An O atom (bonded to C, and to Hf of the surface) of intact adsorbed EtCOOH on fluorinated monoclinic HfO2(-111) surface (18.3 F/nm²) (surface concentration Γ = 0.76 nm⁻²) was studied in r2SCAN on r2SCAN+rVV10 geometries (remark: the surface is metastable, as it has a lower form; a bond of the surface opens), where its O Bader charge (ground state) equals -1.26 e, its atoms-in-molecules (AIM) charge on O with the core vacancy present and its charge counted equals -0.73 e and its adsorbate Bader electron gain in the core-hole state (overstates charge transfer) equals 0.16. Within hybrid DFT (HSE06), an Al–F defect pair (Al_Ge–F_O) in α-quartz germanium dioxide (charge -1, spin 1/2, about C1 symmetry, nucleus: Al with 3 O at 1.72 to 1.74 Å and 1 F at 1.73 Å, part of the defect, 3.28 Å from the atom with the most spin) (remark: this charge is never the stable one; the isotropic part lacks core polarization) is found to have a ²⁷Al principal hyperfine constant Aii (smallest in magnitude) of 0.10 MHz, an aluminum-27 A-tensor principal value ranked second by magnitude of -0.38 MHz and a largest-magnitude principal value of the ²⁷Al hyperfine tensor of 1.81 MHz. HCHO* → HCO* + H* on Ir(111) with 2.5 Me-amd per nm² (1.61 nm² cell, Me-amd: N,N'-dimethylacetamidinate) was studied in harmonic transition-state theory on optB88-vdW//rev-vdW-DF2 (remark: the same calculation in rev-vdW-DF2 missed its lab check on clean surfaces' barriers; any barrier to entering the layer is left out), where its log10 of the reactive sticking probability at 300 °C, assuming no blocking by the layer equals 0.0. Ir on Ga's site in zinc-blende GaAs (F-43m) (charge +1, 1 unpaired electron, no free-carrier scattering, 1e20 defects/cm³) was studied in r2SCAN + T-matrix and Boltzmann transport (remark: this method missed its lab check on dopants that give free carriers; the defect's scattering is probably a little low; leaves out scattering by the defect's spin or reorientation; rough, as its electronic state depends on the k-points), where its thermal conductivity (lattice part, 200 K) equals 20.8 W/(m·K), its thermal conductivity (lattice part, 400 K) equals 13.4 W/(m·K) and its thermal conductivity (lattice part, 600 K) equals 9.89 W/(m·K). Within hybrid DFT (HSE06), a B–Be defect pair (B_Si–Be_Si) in 4H-silicon carbide (P63mc, hexagonal) (4H polytype, charge 0, spin 1/2, on the hexagonal site of Si and the hexagonal site of Si, about C1 symmetry, nucleus: Be with 3 C at 1.77 to 1.82 Å, part of the defect, 1.82 Å from the atom with the most spin) (remark: the cell is far too small for this state) is found to have an integrated p spin density inside the atomic PAW sphere of 0.014 electrons. Within ωB97X-D3(BJ), the gas-phase reaction between CuCl and SiHCl yielding the insertion product Cu(SiHCl2) is found to have an interatomic distance of the former Cu–Cl bond in the product of 3.55 angstrom, a Mayer bond order of the broken Cu-Cl bond in the product of 0.03, a Cu–Si internuclear separation for the product's new bond of 2.24 angstrom, a Mayer bond index for the Cu-Si bond formed in the product of 1.05, a Si–Cl internuclear separation for the product's new bond of 2.07 angstrom and a Mayer bond index for the Si-Cl bond formed in the product of 1.11. Within r2SCAN+rVV10 with HSE06 band edges, Rh on Ge's site in Ge4Se3S (P-1) (an ordered alloy, on the 2i site with 1 S + 2 Se neighbours at a mean 2.53 Å) (remark: a lower state may be missing; such peaks were too low in GaN) is found to have a luminescence band maximum for radiative capture of a hole by the defect with charge -1 of 0.44 eV. The V_Zr–Ar complex in zirconium disilicide (Cmcm, orthorhombic) (argon with 10 Si in its first coordination shell) was studied in DFT (r2SCAN), where its ħω_min of the three Ar normal modes (frozen host) equals 30 meV, its ħω_2 of Ar in the frozen host (ω1 ≤ ω2 ≤ ω3) equals 32 meV and its highest vibrational mode energy ħω of Ar (host atoms fixed) equals 33 meV. Si:Hf0.25Zr0.75O2 in the antipolar Pbca phase, 3.12 cation% Si (zero pressure, one Zr24Hf7SiO64 SQS) was studied in r2SCAN+rVV10 (remark: not checked against measurements), where its shortest edge length of the pseudo-cubic unit cell equals 5.012 angstrom, its pseudocubic lattice parameter bpc, with apc ≤ bpc ≤ cpc equals 5.074 angstrom and its longest pseudocubic axis equals 5.233 angstrom. Within HSE06 on r2SCAN geometries, an O atom (bonded to 2 In and 1 Ga; 2.79 Å from the defect) at interstitial H (charge -1; as H on metal; nearest metals Ga at 1.6 Å, In at 1.9 Å, Ga at 2.9 Å, Ga at 3.3 Å and In at 3.6 Å) in amorphous InGaO_x (In/Ga = 1/2) (remark: such values missed their lab check; a learned potential made the glass; usually not the lowest form at this charge) is found to have a ¹⁷O quadrupole coupling constant (C_Q) of 6.36 MHz. the gas-phase dissociative ionization e⁻ + Hf(NMe2)2 → Hf(NMe2) + NMe2⁺ (rearranged) + 2 e⁻ was studied in r2SCAN-D4//ωB97X-D3(BJ) (remark: not checked against measurements), where its thermodynamic threshold energy at 0 K equals 9.68 eV. an N vacancy near the interface of SiO2 on Si3N4 (model 2) (4.9 Å from interface 2 in a-Si3N4, coordinated by 3 Si) was studied in hybrid DFT (HSE06) (remark: one site in one model; a metastable level; not converged with the cell's size; this method missed its lab check), where its thermodynamic transition level ε(+1/0) relative to the valence band maximum of amorphous Si3N4 equals 2.68 eV, its (+1/0) charge transition level below the CBM of amorphous Si3N4 equals 1.76 eV, its thermodynamic transition level ε(+1/0) relative to the valence band maximum of amorphous SiO2 equals 5.29 eV, its (+1/0) charge transition level below the CBM of amorphous SiO2 equals 2.18 eV, its thermodynamic transition level ε(0/-1) relative to the valence band maximum of amorphous Si3N4 equals 2.08 eV and its (0/-1) charge transition level below the CBM of amorphous Si3N4 equals 2.37 eV.